First-principles data

Compound; Symmetry; System; Functional; Remark; Result
Cs4KAu5; P4/mmm; (110) surface, 8.8 Å film; DFT-r2SCAN; -; surface energy 0.20 J/m²
BInNiRh₂; P4/mmm; neutral indium vacancy (V_In), 30-atom supercell, referenced to the pure elements; DFT-HSE06; doubtful: it includes the strain energy of another functional's geometry; formation energy 4.71 eV
Zr2TaGe6; C222; (001) surface, 13.9 Å film; DFT-PBEsol; -; density of states within about 0.2 eV of the Fermi level 0.489 states/eV per atom
strontium magnesium diphosphate; C2; -; DFT-PBEsol; -; static dielectric constant 9.4